* Fe2Pt3Al (C2/m), (310) surface: r2SCAN meta-GGA E_surf 1.67 J/m²
* Mg8InTe6Se3 (P1): HSEsol V/N 30.8 Å3/atom
* Mg10Cd4SnTe16 (No. 44): r2SCAN+rVV10 static dielectric constant 8.7
* ThB4O8(310) slab (No. 15): r2SCAN meta-GGA VBM depth below vacuum 7.09 eV
* Ni2Pd4Pt3(151) slab (No. 65): r2SCAN meta-GGA E_vac − EF 4.96 eV
* Li10Ca2Te3Se4 (No. 164): r2SCAN+rVV10 shear modulus of elasticity 26 GPa, E-modulus 63 GPa
* CsPd4Se2Cl4 (No. 111): r2SCAN meta-GGA shear modulus of elasticity 8 GPa, E-modulus 23 GPa
* HfTiWC3 (No. 44): r2SCAN meta-GGA magnetization M 0.00 Bohr magnetons per atom